Simulation summary

[r²SCAN] Ga3Al10O17 (#166): formation energy from the elements = -2.9 eV atom⁻¹